First-principles data

Formula, Symmetry, System, Functional, Remark, Result
gaseous ScCl2(NHtBu), -, name: (tert-butylamido)dichloroscandium, ωB97X-D3(BJ), -, Sc Hirshfeld charge 0.67 e; Hirshfeld charge on each Cl atom -0.28 e; Hirshfeld group charge of t-BuNH -0.11 e
zinc blende AlAs, F-43m, "pair made of an As-site vacancy and H at an interstitial site, charge -1, Cs symmetry, local vibrational mode: the 3rd highest of 5, a bend or wag of H across its bonds to Al and Al", HSE06 at r2SCAN's lattice, -, harmonic frequency calculated in the 64-atom host supercell with one k-point 511 cm^-1
pristine (0001) facet of h-La2O3, -, "reaction LaCl3(py)* + pyridine(g) → LaCl3(py)2* (py = pyridine) at a top La atom (originally bonded to 6 O), 1.20 nm² cell", RPBE//r2SCAN+rVV10, not checked against measurements; a state may be metastable, ligand-uptake reaction energy 0.28 eV
TiSi, Pnma, substitutional Cd on the Si site, PBEsol on r2SCAN geometries, not checked against measurements, solution energy of Cd relative to bulk Cd and bulk Si 2.69 eV
bare Co(0001), -, "surface Co atom (bonded to 9 Co, and to S of the adsorbate; 0.1 Å above the adsorbate-free surface's top heavy atom; one of 2 alike) beside intact adsorbed BuSH, coverage 1.19 per nm²", PBEsol ΔSCF on r2SCAN+rVV10 geometries, "its lab check passed, but had no case like this; at best metastable, as a reacted form is lower; about the mean of a spin-split line", XPS chemical shift of Co 2p3/2 from the substrate component -0.14 eV
4H-SiC, -, "pair made of substitutional Ga on the Si site and F at an interstitial site, 4H polytype, charge -1, spin 1/2, on the hexagonal site of Si, about C1 symmetry, nucleus: C with 4 Si at 1.87 to 1.89 Å, 2.82 Å from the atom with the most spin", r2SCAN on HSE06 geometries, this charge is never the stable one, spin-up minus spin-down electron count in the atom's Voronoi cell 0.057 electrons
product complex of the gas-phase reaction Ru(EtCp)(dmpd) + SiH(NH2)3 → RuH(EtCp) + Si(NH2)3(CH(C(CH2)(CH3))2), -, "singlet; second reactant: a molecular model of a hydride on nitride; surface modeled: silicon nitride; dmpd: 2,4-dimethylpentadienyl", ωB97X-D3(BJ), -, Si–C separation for the bond created by the reaction 1.88 Å; silicon-carbon bond order from Mayer analysis for the bond that the reaction forms 0.95
cyclo[CH2CH2CH2CH2CH2]* → cyclo[CH2CH2CH2CH2CH]* + H* on Al/Ru-terminated RuAl(110), -, -, harmonic transition-state theory on RPBE//rev-vdW-DF2, -, "log10 of the site-normalized backward rate constant in s⁻¹ at unit coverages, 300 °C 6.7; log₁₀ of the surface reaction probability per collision from the gas phase at 300 °C -12.3"
beta-Ga2O3, C2/m, "substitutional Ca on the Ga site, charge +1, spin 1, on the Ga site with 6 O at a mean 2.00 Å, about C1 symmetry, nucleus: Ga with 4 O at 1.81 to 1.88 Å, 4.99 Å from the atom with the most spin", DD-PBE0 on HSE06 geometries, the isotropic part lacks core polarization, ⁶⁹Ga isotropic hyperfine coupling -27.9 MHz; ⁶⁹Ga anisotropic hyperfine parameter b (A∥ = a + 2b) -0.36 MHz
amorphous In-Ga-Zn oxide (In:Ga:Zn = 2:3:1), -, "O atom (bonded to 1 In and 2 Ga at 1.84 to 2.07 Å), defect-free, quenched sample 6", DFT-r2SCAN, such values missed their lab check; a learned potential made the glass, C_Q(¹⁷O) 5.38 MHz; asymmetry parameter η of the electric field gradient tensor 0.32
Ni, Fm-3m, "step along [011] on the (100) surface, unreconstructed, one layer high, from the vicinal (3 -1 1) surface with terraces 3.7 Å wide", r2SCAN+rVV10 on rescaled PBEsol geometries, this method missed its lab check, step formation energy E_step per unit cell along the step 192 meV; E_step per unit length 78.3 meV/Å
B1 MgO, -, "pair made of substitutional B on the Mg site and substitutional Sc on the Mg site, charge +1, spin 1/2, about Cs symmetry, nucleus: O with 1 B at 1.53 Å and 5 Mg at 2.09 to 2.40 Å, 1.53 Å from the atom with the most spin, mean of 2 alike", DFT-HSE06, -, isotropic part of the ¹⁷O hyperfine tensor -58.7 MHz; ¹⁷O dipolar hyperfine coupling T (A∥ = a_iso + 2T) -6.01 MHz; ¹⁷O NQCC -4.30 MHz; ηQ 0.06; spin-up minus spin-down electron count in the atom's Voronoi cell 0.043 electrons; s-orbital spin population in the atom's PAW sphere 0.006 electrons
"initially bare Ge(100), with buckled dimers (p(2×2)), then modified (added Cl: 6.3 per nm²)", -, "recoil ejection of GeCl from the surface, kick along the outward normal to the group GeCl as a whole, which has 3 Ge-Ge bonds to the surface and whose Ge lies 2.03 Å below the highest atom, 1.28 nm² cell at 0 K", PBEsol on r2SCAN geometries, the same calculation in r2SCAN missed its lab check on differences between elements' cohesive energies, unrelaxed removal energy of neutral GeCl (all atoms fixed) 4.69 eV
amorphous In-Ga-Zn-O (In:Ga:Zn = 4:1:1), -, "O atom (bonded to 2 In and 1 Ga; 2.60 Å from the defect) at an O vacancy holding two H (charge +2; as one H on metal and a hydroxyl; the missing O was bonded to 3 In and 1 Zn; nearest metals In at 2.1 Å, In at 2.3 Å, Zn at 2.3 Å, In at 2.6 Å and Ga at 3.3 Å)", DFT-r2SCAN, such values missed their lab check; a learned potential made the glass, C_Q(¹⁷O) 3.41 MHz; asymmetry parameter η of the electric field gradient tensor 0.48
complex formation equilibrium [Ga(H2O)6]³⁺ + C6H18N4 ⇄ [Ga(C6H19N4)(OH)(H2O)2]³⁺ + 3 H2O in aqueous medium, -, "ligand, in any protonation state: triethylenetetramine", PBE0-D3(BJ)/SMD//B3LYP-D4 with 12 explicit outer waters, the same calculation in ωB97M-V/SMD missed its lab check; the method's mean absolute error on like measurements is 3.3 log units, log10 of the complex formation constant at 25 °C 24.6
"initially bare Cu(110), then modified (added Br: 8.4 per nm²)", -, "recoil ejection of Br from the surface, kick along the outward normal to the Br atom, which has 5 Br-Cu bonds to the surface and lies 0.16 Å below the highest atom, 0.72 nm² cell at 0 K, one trajectory after a recoil of 3.157 eV", r2SCAN molecular dynamics, "may be off, as the trajectory didn't conserve energy well", surface-normal KE of Br (t = 221.01 fs) 0.32 eV